Computed values

We ran r²SCAN+rVV10 on the reaction Mo(C6H6)* + H2 → MoH(C6H6·H)* on a-Al₂O₃ slab with 7.2 OH per nm² following Mo(C₆H₆)₂ → Mo(C₆H₆)(ads) + C₆H₆(g) (lateral cell area: 1.11 nm²) (remark: one patch of a glass that a learned potential made; the precursor's own reaction is doubtful; the slab has a lower form) and found that its length of the new H-C bond in the product is 1.09 Å and its length of the new Mo-H bond in the product is 1.76 Å.
When the reaction O-H* + IMe → O* and (IMe·H)* (IMe = 1,3-dimethylimidazol-2-ylidene) on amorphous SiO₂ film surface with an areal OH density of 4.1/nm² (lateral cell area: 1.45 nm²) is calculated with r²SCAN+rVV10 (remark: one patch of a glass that a learned potential made; the reference surface relaxed to a lower form; the slab has a lower form), the length of the new H-C bond in the product is 1.10 Å.